Simulation summary

Within HSE, AuTi₄N₃ (gold titanium nitride) [P6₃/mmc, hexagonal] is found to have a computed E_gap with SO coupling of 0.00 eV.
L10 AgAu [P4/mmm, tetragonal] was studied in r²SCAN, where its computed E_gap with SO coupling equals 0.00 eV.
SrCaSn [P63/mmc] was studied in HSE, where its computed E_gap with SO coupling equals 0.00 eV.
FeAu₂F₈ (iron gold fluoride) [P2₁/c, monoclinic] was studied in r2SCAN+U, where its computed E_gap with SO coupling equals 0.00 eV.
Ba3NiSn4 [Pmmn] was studied in r²SCAN, where its computed E_gap with SO coupling equals 0.00 eV.
Within r2SCAN+rVV10, the Ca-In-Bi compound CaIn₂Bi [P4/mmm, tetragonal] is found to have a computed E_gap with SO coupling of 0.00 eV.
Within r²SCAN, the Mg-Ir-Ag compound Mg₂IrAg [Fm3̄m, cubic] is found to have a computed E_gap with SO coupling of 0.00 eV.
Within r²SCAN, IrGeAs [P2₁/c, monoclinic] is found to have a computed E_gap with SO coupling of 0.00 eV.